{"compound": "Br substituting for Se in free-standing monolayer 2H-WSe2", "method": "dielectric-dependent range-separated hybrid r2SCAN", "preferred charge state when the Fermi level lies at the middle of the band gap [e]": 1, "most positive stable charge state [e]": 1, "q_min (stable charge states) [e]": -1}
{"compound": "Ru(0001) with one hcp-bound O atom per four top-layer Ru atoms (2×2 periodicity)", "system": "N atom (in C6H18N3Sn; bonded to 2 C and Sn; N-C 1.41 to 1.45 Å, N-Sn 2.12 Å) of reacted Sn(NMe2)4 (split into C6H18N3Sn (on Ru) and C2H6N (on Ru)), adsorbed at an areal density of 0.99/nm²", "method": "RPBE ΔSCF on r2SCAN+rVV10 geometries", "remark": "not checked against measurements; other products may be lower", "N 1s binding energy shift with respect to N bound to 2 C and one Sn in gas-phase TDMASn after adding the work function of the adsorbate-free surface [eV]": -0.71}
{"compound": "the aqueous cleavage of the B-O bond of B(OH)2-OH by H2O2 (keeping its O-O bond)", "system": "3 further explicit waters, etchant at 1 mol/L, associative path", "method": "PBE0-D3(BJ)/SMD//B3LYP-D4", "remark": "this method missed its lab check; in ωB97M-V/SMD it lies below a neighboring minimum, so is no barrier from that side", "relative Gibbs energy of TS1 (B-O bond forming and H transfer, 25 °C, separated reactants taken as zero) [kJ mol⁻¹]": 56.2, "Gibbs energy ΔG of transition state 2 (transfer of hydrogen) relative to the infinitely separated reactants at 25 °C [kJ mol⁻¹]": 48.7}
{"compound": "LaIrSi3", "space_group": "I4mm", "system": "r2SCAN structure", "method": "r2SCAN meta-GGA", "average carrier speed at the Fermi level [×10⁵ m/s]": 6.46}
{"compound": "I⁻ production by DEA to gas-phase RhI4 with RhI3 as the neutral fragment", "method": "PBE0-D3(BJ)//ωB97X-D3(BJ)", "remark": "not checked against measurements; a ground state's spin is unsure", "thermochemical threshold at 0 K [eV]": -1.42}
{"compound": "aqueous conversion of [WF6]⁻ (octahedral, doublet) to [WF6(H2O)]⁻ (pentagonal bipyramidal, doublet)", "system": "atom balance closed with H2O(liq)", "method": "PBE0-D3(BJ)/SMD//B3LYP-D4 with no outer waters", "remark": "not checked against measurements", "standard ΔG at 25 °C [kJ mol⁻¹]": 38.8}
{"compound": "molecule of N2 occupying an interstice of the amorphous Ga2O3 network", "system": "at the edge of a void, where it stays intact as N2 at net charge 0, neither N attached to a metal, electron chemical potential at the CBM, N2 gas reservoir", "method": "DD-PBE0", "remark": "a learned potential made the glass; not checked against measurements; without dispersion; one site in one model", "defect formation energy E^f[X^q] for q = 0 [eV]": 0.73}
{"compound": "the reaction HCl* → Cl* + H* on Si-terminated CoSi2(111)", "method": "harmonic transition-state theory on optB88-vdW//rev-vdW-DF2", "remark": "the same calculation in rev-vdW-DF2 missed its lab check on barriers", "log10 kf(200 °C) in s⁻¹": 10.1, "log10 kf(300 °C) in s⁻¹": 10.5, "log10 kf(400 °C) in s⁻¹": 10.7, "base-10 logarithm of the per-site reverse rate constant in s⁻¹ at 300 °C and unit coverages": 3.2, "log10 of the reaction probability per incident gas molecule at 300 °C": -1.5}
{"compound": "H-free a-SiO_xC_y with 9 at.% C (cell composition Si42C10O64)", "system": "reaction Si-C + H2O → Si-OH + H-C of one molecule with one Si-C bond, at one 2.05 Å bond picked for a low transition state, with the attacked Si bonded to 2 O and 2 C, and the leaving C to 4 Si at angles of 100°, 101° and 113° to the bond, in the product", "method": "r2SCAN+rVV10", "remark": "the glass is a bond-switching model", "Bader effective charge of the Si being attacked [e]": 3.12, "leaving C Bader charge [e]": -2.13, "Bader charge q of the O from the incoming molecule [e]": -1.44, "Bader charge q(H) of the transferred atom [e]": 0.06}
{"compound": "a shorted capacitor of polar (Pca21) Hf0.5Zr0.5O2 (111) between Ru(0001) electrodes", "system": "6 cation planes thick, ordered alloy, hcp Ru strained to fit the film, abrupt single-domain model, polarization counted from cubic fluorite, with 1/2 O added and 1/2 H added for each outermost cation at its top interface, polarized toward the top interface, at the interface that the polarization points toward", "method": "r2SCAN+rVV10", "remark": "not checked against measurements; the film became distorted at an interface; the film reconstructed here", "largest outward offset of the film's O from its terminal cation layer [angstrom]": 1.24}
{"compound": "pair of neutral Ar and Lu atoms in vacuum", "system": "lowest state found, E(AB) − E(A) − E(B)", "method": "scalar-relativistic ωB97M-V", "remark": "not checked against measurements", "pair potential V(r) at r = 0.7 Å [eV]": 555.1, "pair potential V(r) at r = 0.8 Å [eV]": 342.4, "pair potential V(r) at r = 0.9 Å [eV]": 215.6, "pair potential V(r) at r = 1 Å [eV]": 139.9, "pair potential V(r) at r = 1.1 Å [eV]": 93.72, "pair potential V(r) at r = 1.2 Å [eV]": 63.87}
{"compound": "SiClF3(ads) → SiClF2(ads) + F(ads) on Ni-terminated δ-Ni2Si(100) (axes b < a < c)", "method": "harmonic transition-state theory on rev-vdW-DF2", "remark": "this method missed its lab check on barriers; DFT didn't follow the whole path", "log10 kf(200 °C) in s⁻¹": 4.3, "log10 kf(300 °C) in s⁻¹": 5.6, "log10 kf(400 °C) in s⁻¹": 6.6, "base-10 logarithm of the per-site reverse rate constant in s⁻¹ at 300 °C and unit coverages": 1.9, "log10 of the reaction probability per incident gas molecule at 300 °C": -6.4}
{"compound": "wurtzite GaN with Mg on 33.3% of the cation sites and Ta on 16.7% of the cation sites", "system": "stress-free, one quasi-random Ga24Mg16Ta8N48 cell, single domain", "method": "r2SCAN meta-GGA", "remark": "the same calculation in r2SCAN+rVV10 missed its lab check", "d33 [pm/V]": 11.9, "d31 [pm/V]": -4.1, "d15 [pm/V]": -2.4, "d33,f piezo coefficient of a clamped thin film (c-axis direction) [pm/V]": 8.01}
{"compound": "H-covered Ge(111)", "system": "reaction SnH4(g) + H* → SnH3* + H2(g) (exchange with a surface group; the two bonds swap partners) at a surface Ge atom, 1.25 nm² surface cell", "method": "RPBE//r2SCAN+rVV10", "remark": "not checked against measurements", "barrier height referenced to the adsorbed state [eV]": 1.60, "transition-state energy relative to the separated reactants [eV]": 1.71, "max(Ej − Ei) over all states i and later states j of the reaction path, including the desorbed state [eV]": 1.71}
{"compound": "adsorbed CH3CH2CHC on the Ru/Si-terminated (110) surface of CsCl-type RuSi", "method": "rev-vdW-DF2", "net QTAIM charge on the adsorbate [e]": -1.02, "work function change upon adsorption at one adsorbate per 0.97 nm² [eV]": -0.46, "wavenumber of the stiffest harmonic adsorbate mode [1/cm]": 3011}
{"compound": "atomic O adsorbed on Mo(110) precovered with 16.9 Si per nm²", "system": "1.12 nm² cell", "method": "optB88-vdW//rev-vdW-DF2", "remark": "the same calculation in rev-vdW-DF2 missed its lab check on clean surfaces; the surface itself rearranges; the layer rearranges into a higher form than its reference, and a lower one may exist", "formation energy w.r.t. H2O(g) + H2(g) [eV]": -1.18, "ΔΔE_ads vs. clean surface (positive = weaker binding) [eV]": 0.73}